Task: estimate the the study of adsorption in HSE06 (starting from r²SCAN's structures) result for cubic zirconium nitride(100) (slab: large).
Answer: oxygen adsorption energy calculated with the HSE06 hybrid functional -0.834 eV

Q: What does the study of adsorption in HSE06 (starting from r²SCAN's structures) give for the (131) surface of Zr6CN5 [C2/m]?
A: The oxygen adsorption energy calculated with the HSE06 hybrid functional is -0.68 eV.

Q: What does the study of adsorption in HSE06 (starting from r²SCAN+rVV10's structures) give for the (11-20) surface of CdIn4Sb4S [R3m]?
A: The oxygen adsorption energy calculated with the HSE06 hybrid functional is 1.49 eV.

Task: estimate the the study of adsorption in HSE06 (starting from r²SCAN's structures) result for YZr4N4(31-2) [C2/m].
Answer: oxygen adsorption energy calculated with the HSE06 hybrid functional -2.692 eV

Q: What does the study of adsorption in HSE06 (starting from r²SCAN+rVV10's structures) give for Ag3AsSe4(010) [Pmn2_1]?
A: The oxygen adsorption energy calculated with the HSE06 hybrid functional is 2.57 eV, the sulfur adsorption energy calculated with the HSE06 hybrid functional is 1.06 eV and the ΔΔE_ads(O − S) from HSE06 hybrid DFT is 1.51 eV.

Q: What does the study of adsorption in HSE06 (starting from r²SCAN's structures) give for the (10-10) surface of Sc3Pd2In3 [P-62m]?
A: The oxygen adsorption energy calculated with the HSE06 hybrid functional is -2.329 eV.

Q: What does the study of adsorption in HSE06 (starting from r²SCAN+rVV10's structures) give for the (10-1) surface of ScSbSe3 [P21/m]?
A: The oxygen adsorption energy calculated with the HSE06 hybrid functional is 1.30 eV, the sulfur adsorption energy calculated with the HSE06 hybrid functional is 0.61 eV and the ΔΔE_ads(O − S) from HSE06 hybrid DFT is 0.69 eV.

Task: estimate the the study of adsorption in HSE06 (starting from r²SCAN's structures) result for ZrNb2C3(010) [Immm].
Answer: oxygen adsorption energy calculated with the HSE06 hybrid functional 0.194 eV

Q: What does the study of adsorption in HSE06 (starting from r²SCAN's structures) give for Hf2CoSi2(20-1) [C2/m]?
A: The oxygen adsorption energy calculated with the HSE06 hybrid functional is -1.72 eV.

Task: estimate the the study of adsorption in HSE06 (starting from r²SCAN's structures) result for Nb5W4(110) [I4/mmm].
Answer: oxygen adsorption energy calculated with the HSE06 hybrid functional -2.24 eV, nitrogen adsorption energy calculated with the HSE06 hybrid functional -2.35 eV and ΔΔE_ads(N − O) from HSE06 hybrid DFT -0.107 eV

Q: What does the study of adsorption in HSE06 (starting from r²SCAN+rVV10's structures) give for MgZnS2(112) [P-4m2]?
A: The oxygen adsorption energy calculated with the HSE06 hybrid functional is 1.62 eV, the sulfur adsorption energy calculated with the HSE06 hybrid functional is 0.76 eV and the ΔΔE_ads(O − S) from HSE06 hybrid DFT is 0.85 eV.

Q: What does the study of adsorption in HSE06 (starting from r²SCAN's structures) give for the (110) surface of Cu3Ag4 [I4/mmm]?
A: The oxygen adsorption energy calculated with the HSE06 hybrid functional is 1.22 eV.